Li₂RbF₃ (space group #63); r2SCAN meta-GGA; density ρ 2.99 g/cm^3; energy relative to competing phases 71 meV/atom; cohesive energy 4.09 eV/atom
Lu₂Cs₃Cl₉ (space group #160); r2SCAN+rVV10; net spin moment 0.00 Bohr magnetons per atom
CsAuBrCl2 (space group Imm2); r2SCAN+rVV10; net spin moment 0.00 Bohr magnetons per atom
beta-TeI (space group C2/m); r2SCAN+rVV10; density ρ 5.46 g/cm^3; energy relative to competing phases -4 meV/atom; cohesive energy 2.07 eV/atom [experiment: density 5.56 g/cm³ (β, single crystal, X-ray density, X-ray diffraction)]
Mo₃InLiO₈ (space group #156); G0W0 with the Bethe-Salpeter equation (from r2SCAN); calculated G0W0+BSE optical gap 1.97 eV; lowest direct exciton energy (G0W0+BSE) 1.97 eV; calculated electron–hole binding energy counted in the optical gap E_opt 0.72 eV
Sr₂PI (space group #166); HSE06 hybrid DFT; calculated E_g (direct) 2.38 eV
VPbKO₄ (space group #2); r2SCAN meta-GGA; density ρ 5.07 g/cm^3; energy relative to competing phases 16 meV/atom; cohesive energy 5.03 eV/atom
AgRb₂IBr₂ (space group #62); HSEsol; calculated band gap 3.78 eV